Computed values

free-standing (111) slab of polar orthorhombic (Pca21) ZrO₂ with 10 cation layers, P ∥ c, 4 H₂O(ads) per face and 1 H⁺ transferred (+ face → − face) per 46 Å² cell by r²SCAN+rVV10 (remark: not checked against measurements) -> average cation Bader charge in cation layer 7 (counted from the positive polar surface) 2.68 e, average cation Bader charge in cation layer 8 (counted from the positive polar surface) 2.68 e, average cation Bader charge in cation layer 9 (counted from the positive polar surface) 2.68 e, average cation Bader charge in cation layer 10 (counted from the positive polar surface) 2.68 e
free-standing (011) slab of polar orthorhombic (Pca21) HfO₂ with 8 cation layers, bulk P along [001], H₂O surface density of 2 per 37 Å² on each of the two faces by r²SCAN+rVV10 (remark: not checked against measurements) -> average cation Bader charge in cation layer 7 (counted from the positive polar surface) 2.65 e, average cation Bader charge in cation layer 8 (counted from the positive polar surface) 2.66 e
free-standing (111) slab of polar orthorhombic (Pca21) Hf₀.₅Zr₀.₅O₂ with 8 cation layers, spontaneous polarization along c, Hf and Zr on alternating atomic planes, 1 F⁻ per 45 Å² added at the positive surface with an equal number of O exchanged for F at the negative one by r²SCAN+rVV10 (remark: not checked against measurements) -> average cation Bader charge in cation layer 7 (counted from the positive polar surface) 2.68 e, average cation Bader charge in cation layer 8 (counted from the positive polar surface) 2.66 e